DFT (r2SCAN) gives gold-197 Mössbauer spectra of RhAuAl₂ (No. 123) a quadrupole splitting (QS) at the Au site of 0.31 mm/s, a Vzz(Au) of 2.97 ×10²¹ V/m² and a quadrupole asymmetry parameter for gold of 0.00.

HSE06+SOC gives holes in CuInS2 (R3m) a S at carrier concentration 1e+18 cm⁻³ and T = 300 K of -32 uV/K, a S at carrier concentration 1e+19 cm⁻³ and T = 300 K of 98 uV/K, a S at carrier concentration 1e+20 cm⁻³ and T = 300 K of 150 uV/K and a S at carrier concentration 1e+21 cm⁻³ and T = 300 K of 49 uV/K.

r²SCAN+rVV10 predicts that Ca2LaIr (Cmcm) has a Vzz(La) of 0.73 ×10²¹ V/m² and a quadrupole asymmetry parameter for lanthanum of 0.43.

DFT (r2SCAN) predicts that gold-197 Mössbauer spectra of LaYAu₂ (No. 123) has a quadrupole splitting (QS) at the Au site of -0.74 mm/s, a Vzz(Au) of -7.00 ×10²¹ V/m² and a quadrupole asymmetry parameter for gold of 0.00.

DFT (r2SCAN) gives Pd₆AuAl₂ (No. 12) a Vzz(Au) of 10.8 ×10²¹ V/m², a quadrupole asymmetry parameter for gold of 0.96, a magnitude of the Au quadrupole coupling constant of 143 MHz and a maximum gold nuclear quadrupole resonance (NQR) frequency of 81.7 MHz.

hybrid DFT (HSE06) predicts that a Mo vacancy in WMoS₄ (No. 35) (remark: further charges may be stable) has a (0/1-) level relative to the valence band maximum of 0.50 eV.

r²SCAN+rVV10 predicts that LiHgO (No. 12) has a Vzz(Hg) of -66.4 ×10²¹ V/m² and a quadrupole asymmetry parameter for mercury of 0.14.

r²SCAN with HSE06 band edges gives a Mn atom occupying a Zn lattice site in ZnInGaO₄ (No. 63) (under the most favorable growth conditions for the defect) an E_form at the VBM (q = +1) of -1.38 eV and an E_form at the VBM (q = 0) of 0.13 eV.

r²SCAN+rVV10 predicts that the 197Au Mössbauer spectrum of AuCl (P42/ncm) has a quadrupole splitting (QS) at the Au site of -2.90 mm/s, a Vzz(Au) of -26.6 ×10²¹ V/m² and a quadrupole asymmetry parameter for gold of 0.40.

r²SCAN+rVV10 with HSE06 band edges gives the H interstitial in Ga₄SbAs₃ (No. 215) (remark: further charges may be stable) a (1+/1-) level relative to the valence band maximum of 0.51 eV and a (1+/1-) level's depth below the conduction band minimum of 0.32 eV.

r²SCAN+rVV10 with HSE06 band edges gives rhombohedral KLaS₂(0001) with a cubic C(111) overlayer a valence band offset of C with respect to KLaS₂ of -1.29 eV and a conduction band offset of C with respect to KLaS₂ of 0.57 eV.

hybrid DFT (HSE06) predicts that CaScRuO₆ (No. 163) has a largest absolute integrated magnetization in any Ru atomic sphere of 0.71 Bohr magnetons and a largest absolute integrated magnetization in any O atomic sphere of 0.17 Bohr magnetons.

hybrid DFT (HSE06) gives Ce₂O₂IBr (No. 99) a largest absolute integrated magnetization in any Ce atomic sphere of 0.94 Bohr magnetons.

r²SCAN shifted to the HSE06 gap gives Na3Ca2RhO6 (C2/m) an absorption coefficient at 589 nm from direct transitions of 0.11 per μm.

PBE0 gives A15 V₃Ir a formation enthalpy of -0.6 eV per atom.

r²SCAN+SOC gives Ti₄CoZn (No. 123) a magnetocrystalline anisotropy coefficient of -0.048 MJ/m³ and a MCA energy of -0.027 meV per magnetic atom.

r²SCAN with HSE06 band edges predicts that interstitial O in PbZrO3 (Pbam) (in the growth that favours it most) (remark: From another starting structure this defect rearranged the whole cell, so a lower form exists, its energies are upper limits, and its levels may be wrong) has an E_form at the VBM (q = +2) of 0.39 eV.

r²SCAN+SOC predicts that KNaMnO₂ (No. 66) has a manganese orbital moment m_orb for S ∥ c of 0.001 Bohr magnetons and a Mn orbital magnetic moment (spin quantization axis along b) of 0.002 Bohr magnetons.

r²SCAN+U predicts that a random substitutional alloy of CaMg₀.₅Co₀.₅Si₂O₆ (No. 15) has an energy of mixing of -0.2 meV atom⁻¹, a regular-solution interaction parameter of -0.007 eV per shared site and a total spin moment per atom of 0.00 μ_B/atom.

DFT (r2SCAN) gives Hf₃O₃N₂ (No. 8) a polaron mass for electrons of 2.4 m0 and a hole polaron effective mass of 3.4 m0.

HSE06+SOC gives CdC₆O₄Cl₂·3H₂O (No. 15) an undoped Seebeck coefficient at 900 K in the density-of-states scattering model of 596 uV/K.

r²SCAN+SOC predicts that p-type conduction in La₃Si₃Cl₂ (No. 12) (remark: The undoped crystal's own electrons and holes change the coefficient by 10 μV/K or more up to 10²¹ per cm³ at 300 K, up to 10²¹ at 600 K and up to 10²¹ at 900 K, and the second set's often at heavier doping and lower temperature too. Those values, of which some even have their sign reversed, hang on the overlap, and on giving electrons and holes the same relaxation time. r2SCAN can close a real gap. HSE06 gives these bands no gap) has a S at carrier concentration 1e+18 cm⁻³ and T = 600 K of -15 uV/K, a S at carrier concentration 1e+19 cm⁻³ and T = 600 K of -15 uV/K, a S at carrier concentration 1e+20 cm⁻³ and T = 600 K of -15 uV/K and a S at carrier concentration 1e+21 cm⁻³ and T = 600 K of -22 uV/K.

r²SCAN with HSE06 band edges predicts that a Mn atom occupying a Ga lattice site in CuAu-ordered Ga₂AsP (under the most favorable growth conditions for the defect) has an E_form (EF at midgap) of 0.53 eV.

DFT (r2SCAN) gives Cu₃(CO₃)₂(OH)₂ (No. 14) (T/K = 300) a lattice thermal conductivity κL of 4.4 W/mK, a lattice thermal conductivity without isotope scattering of 4.4 W/mK, a lattice thermal conductivity at a grain size of 100 nm of 3.0 W/mK, a thermal diffusivity of the lattice of 1.8 mm²/s and an anharmonic phonon linewidth as a percentage of phonon frequency (weighted by heat capacity) of 1.8.

DFT (r2SCAN) gives HfPtAu (P4/mmm) a Vzz(Pt) of -20.3 ×10²¹ V/m², a quadrupole asymmetry parameter for platinum of 0.00, a Vzz(Au) of -11.7 ×10²¹ V/m², a quadrupole asymmetry parameter for gold of 0.00, a magnitude of the Au quadrupole coupling constant of 155 MHz and a maximum gold nuclear quadrupole resonance (NQR) frequency of 77.5 MHz.

r²SCAN+SOC gives LaFeSi (P4/nmm) a magnetocrystalline anisotropy coefficient of 0.16 MJ/m³ and a MCA energy of 0.061 meV per magnetic atom.

G0W0@r²SCAN gives geikielite (MgTiO₃) (single point on the r2SCAN geometry) a theoretical E_gap of 5.7 eV. In the lab, MgTiO3 (R-3) shows a band gap of 3.7 eV (geikielite).

r²SCAN+rVV10 predicts that CsUS₂ (No. 166) has a formation enthalpy of -1.8 eV per atom.

HSE06+SOC gives holes in SrZrO3 (Cmcm) a max. power factor/τ (T = 900 K) of 55 ×10¹⁰ W/(m K² s).

r²SCAN+rVV10 shifted to the HSE06 gap gives Tl₅AuCl₄ (No. 87) an absorption coefficient at 589 nm from direct transitions of 8.3 per μm.

DFT (r2SCAN) predicts that KO₂ (No. 71) has a mean atoms-in-molecules (AIM) basin volume for K of 18.5 Å^3 and a mean atoms-in-molecules (AIM) basin volume for O of 15.9 Å^3.

r²SCAN+rVV10 predicts that NiAl(110) in contact with NaCl(001) has an interlayer distance at the interface of 3.42 Å.